Calculated properties

RuO2(110)-supported Pt_2 cluster (bare support), putative global minimum, unreacted with the surface / PBEsol (remark: the same calculation in r2SCAN+rVV10 missed its lab check; the program warned about an electronic state; the slab's magnetism may be an artefact) / binding energy per atom against free atoms (positive if bound): 4.51 eV